Simulation summary

compound  case  method  remark  ¹⁷O C_Q [MHz]
InGaZnO₄ quenched into the amorphous state at 270 K ps⁻¹  O atom (bonded to 1 In and 2 Ga; 2.64 Å from the defect) at an O vacancy (charge 0; the missing O was bonded to 2 In and 1 Ga; nearest metals Ga at 1.7 Å, In at 2.0 Å, In at 2.5 Å, Zn at 2.9 Å and In at 3.0 Å)  LAK on r2SCAN geometries  such values missed their lab check; a learned potential made the glass  4.64